DFT results

Q: What does HISS give for a (100)-oriented Rb2TiCl4Br2 surface (space group I4/mmm) (10.7-Å-thick slab) (remark: doubtful: it includes the strain energy of another functional's geometry)?
A: The surface energy is 0.1 J/m².

Task: estimate the MACE-MPA-0 (machine-learned potential) result for a (100)-oriented Ir3Co surface (space group Imm2) (6.7-Å-thick slab).
Answer: surface energy 2.7 J/m²

Task: estimate the PBEsol result for a (010)-oriented ordered Hf0.5Zr1.5N surface (space group Amm2) (15.2-Å-thick slab).
Answer: surface energy 2.3 J/m²

Task: estimate the r²SCAN+D3(BJ)-ATM+SOC result for a (110)-oriented K3BAs2 surface (space group C2/c) (12.6-Å-thick slab) (remark: doubtful: it includes the strain energy of another functional's geometry).
Answer: surface energy 0.3 J/m²

Task: estimate the r2SCAN result for a (001)-oriented Zr2NbCN2 surface (space group I4/mmm) (13.7-Å-thick slab).
Answer: surface energy 1.2 J/m²

Task: estimate the r2SCAN result for a (110)-oriented WAlO4 surface (space group C2/m) (4.8-Å-thick slab).
Answer: surface energy 1.5 J/m²

Task: estimate the LDA result for a (100)-oriented CaIr2GaSi surface (space group P4/nmm) (4.1-Å-thick slab) (remark: doubtful: it includes the strain energy of another functional's geometry).
Answer: surface energy 1.7 J/m²

Q: What does PET-OMat-S (machine-learned potential) give for a (10-11)-oriented TaCo6Ge6 surface (space group P6/mmm) (11.2-Å-thick slab)?
A: The surface energy is 1.4 J/m².